First-principles data

[r2SCAN] Sr2La6LiMg3 in I4mm: formation energy = 0.01 eV/atom
[PBEsol+D3] monoclinic Sn₅Ge₇ in Cm, #8: density of states within about 0.4 eV of the Fermi level = 0.110 states/eV per atom
[r2SCAN] PbSnSTe in Cm: theoretical band gap = 0.61 eV
[HSE06] Ta4V2Si5 in C2/c, As substituting for Si (next to 3 Si, 5 Ta and 2 V), 1 in 20: density of states within about 0.4 eV of the Fermi level = 0.422 states/eV per atom
[optB86b-vdW] monoclinic W₅MoIr₅Cu in Pm, #6, Re_W (site 5 of 5), 1 out of 10: density of states within about 0.4 eV of the Fermi level = 0.589 states/eV per atom
[HSE06] Li2CdSiS4 in I-4, (100) surface, 5.6 Å film: electron affinity = 2.62 eV
[MACE-MPA-0 (machine-learned potential)] tetragonal Pt₃Cu₂ in P4/m, #83, (110)-oriented surface, 4.3 Å thick layer: surface energy = 1.87 J/m2
[BEEF-vdW] tetragonal Ti₄Rh₅Cu in P4/mmm, #123, neutral V_Cu, 40-atom simulation cell: density of states within about 0.4 eV of the Fermi level = 0.929 states/eV per atom